Compound  Symmetry  Case  Method  Remark  Result
NbReSi  P31m  neutral Si vacancy (6-fold site), 27-atom cell  optB88-vdW  -  D(E) averaged from about 0.4 eV below to about 0.4 eV above E_F 0.403 states/eV per atom
orthorhombic Ca1 Cu2 O3  Pmmn, No. 59  -  optB88-vdW  -  D(E) averaged from about 0.4 eV below to about 0.4 eV above E_F 0.302 states/eV per atom
rocksalt ZrC  Fm-3m, No. 225  -  DFT-LDA  -  D(E) averaged from about 0.4 eV below to about 0.4 eV above E_F 0.163 states/eV per atom
ScCu2N2I  P-6m2  -  r²SCAN  -  D(E) averaged from about 0.4 eV below to about 0.4 eV above E_F 0.738 states/eV per atom
Pt4GeSi3  Pm  -  GGA-PBEsol  -  D(E) averaged from about 0.4 eV below to about 0.4 eV above E_F 0.246 states/eV per atom
cubic Co1 Mn1  Pm-3m, No. 221  Cu-on-Co substitution (CuCo), sublattice concentration 1/16  r²SCAN  -  D(E) averaged from about 0.4 eV below to about 0.4 eV above E_F 0.728 states/eV per atom; spin polarisation of the electronic states near the Fermi level 65.94 %; cell spin magnetic moment 66.88 Bohr magnetons; maximum local spin moment 3.229 Bohr magnetons
Hf2ZrC2N  P3m1  under +2.4% of biaxial strain in the (0001) plane  LAK  -  D(E) averaged from about 0.4 eV below to about 0.4 eV above E_F 0.163 states/eV per atom
monoclinic TaS3  -  -  optB88-vdW  -  D(E) averaged from about 0.4 eV below to about 0.4 eV above E_F 0.123 states/eV per atom
hexagonal N2 Nb1 Ta1  P-6, No. 174  -  GGA-PBEsol  -  D(E) averaged from about 0.4 eV below to about 0.4 eV above E_F 0.119 states/eV per atom
monoclinic Al3 Cu1  C2/m, No. 12  neutral Al on the Cu site (AlCu), supercell of 48 atoms  vdW-DF-cx  -  D(E) averaged from about 0.4 eV below to about 0.4 eV above E_F 0.331 states/eV per atom
hexagonal P1 W1  P-6m2, No. 187  S-on-P substitution (SP), x_S = 12.5%  GGA-PBEsol  -  D(E) averaged from about 0.4 eV below to about 0.4 eV above E_F 0.392 states/eV per atom
orthorhombic N2 Ta1 W1  Pmm2, No. 25  C-on-N substitution (CN) (next to 6 Ta), sublattice concentration 1/12  r2SCAN+D3(BJ)  -  D(E) averaged from about 0.4 eV below to about 0.4 eV above E_F 0.344 states/eV per atom
monoclinic Pt3 S1 Se7 Sn1  Pm, No. 6  neutral vacancy on the Pt sublattice (VPt) (next to 1 S and 5 Se), supercell of 24 atoms  r²SCAN  -  D(E) averaged from about 0.4 eV below to about 0.4 eV above E_F 0.328 states/eV per atom
trigonal Al2 C2 Hf1 W3  P3m1, No. 156  -  GGA-PBE  -  D(E) averaged from about 0.4 eV below to about 0.4 eV above E_F 0.428 states/eV per atom
S2 V1  -  two-dimensional structure  GGA-PBE  -  D(E) averaged from about 0.4 eV below to about 0.4 eV above E_F 0.547 states/eV per atom; spin polarisation of the electronic states near the Fermi level -0.70 %; maximum local spin moment 0.400 Bohr magnetons
Br2 Fe1  -  two-dimensional structure  GGA-PBE  -  D(E) averaged from about 0.4 eV below to about 0.4 eV above E_F 0.868 states/eV per atom; spin polarisation of the electronic states near the Fermi level -99.90 %; maximum local spin moment 3.495 Bohr magnetons
CrFeAl2  P4/mmm  W substituting for Cr, 1 in 8  r²SCAN  doubtful  D(E) averaged from about 0.4 eV below to about 0.4 eV above E_F 0.473 states/eV per atom; spin polarisation of the electronic states near the Fermi level 7.38 %; cell spin magnetic moment 1.227 Bohr magnetons; maximum local spin moment 3.325 Bohr magnetons
orthorhombic Ge2 Pd1 Pt1  Pmc21, No. 26  -  LAK  -  D(E) averaged from about 0.4 eV below to about 0.4 eV above E_F 0.254 states/eV per atom
YTh3  Pm-3m  La substituting for Th, 1 in 24  r²SCAN  -  D(E) averaged from about 0.4 eV below to about 0.4 eV above E_F 1.506 states/eV per atom
monoclinic Al4 Cu1 Ni1 Pt2  C2, No. 5  -  GGA-PBE  -  D(E) averaged from about 0.4 eV below to about 0.4 eV above E_F 0.300 states/eV per atom
rhombohedral Ge1 Ni4 Si3  R3, No. 146  Pd-on-Ni substitution (PdNi) (next to 1 Ge, 6 Ni and 6 Si), x_Pd = 12.5%  optB88-vdW  -  D(E) averaged from about 0.4 eV below to about 0.4 eV above E_F 0.393 states/eV per atom
PdNi3Si4  Pm  -  r²SCAN  -  D(E) averaged from about 0.4 eV below to about 0.4 eV above E_F 0.273 states/eV per atom
rhombohedral Cu3 Mg2 Zn1  R-3m, No. 166  neutral vacancy on the Zn sublattice (VZn), supercell of 24 atoms  GGA-PBE  doubtful: the average over energy may be far from the value at the Fermi level itself, and can even change the other way  D(E) averaged from about 0.4 eV below to about 0.4 eV above E_F 0.375 states/eV per atom
orthorhombic Mo1 Si4 W1  Cmme, No. 67  -  PW91  -  D(E) averaged from about 0.4 eV below to about 0.4 eV above E_F 0.128 states/eV per atom